Simulation summary

Formula	Space group	Case	Theory	Remark	Surface energy [J/m2]
Pd8AuIn2	C2/m	(001) surface, 18.1 Å film	r2SCAN meta-GGA	-	1.49
MgSc₃Ir₂(110) surface	P4/mmm	6.6 Å thick film	PET-MAD-S 1.6 (machine-learned potential)	-	1.45
La₂Rh₂Pd(100) surface	Immm	9.1 Å thick film	r2SCAN meta-GGA	-	1.17
ordered In₀.₅Ga₀.₅Sb(110) surface	Pmc2₁	3.9 Å thick film	r2SCAN+SOC	doubtful: it includes the strain energy of another functional's geometry	0.38
HfSb2	Pnnm	(010) surface, 3.7 Å film	r2SCAN meta-GGA	-	0.79
Fr₂ScInCl₆(110) surface	Fm3̄m	11.6 Å thick film	PET-MAD-S 1.6 (machine-learned potential)	-	0.17
Ti3Nb2Ru5	P4/mmm	(101) surface, 9.0 Å film	r2SCAN meta-GGA	-	2.88
TiPd₂Au₄(100) surface	C2/m	4.5 Å thick film	EAM (force field)	-	1.31
Ca4Ir	I41/amd	(001) surface, 8.1 Å film	r2SCAN+SOC	doubtful: it includes the strain energy of another functional's geometry	0.55
zircon scandium orthovanadate(110) surface	-	12.0 Å thick film	r2SCAN meta-GGA	-	0.88
BiSO	I4/mmm	(100) surface, 7.8 Å film	DFT-LDA	doubtful: it includes the strain energy of another functional's geometry	0.65
Zr2Ni2In	Cmmm	(110) surface, 7.5 Å film	r2SCAN meta-GGA	-	2.03